KNa₂Ga₃Te₆ in C2/m, No. 12 by r2SCAN (remark: doubtful: the cell and its end members may not have kept one structure) -> alloy formation enthalpy from the R3̄m parent compounds NaGaTe₂ and KGaTe₂ 6.380 meV per atom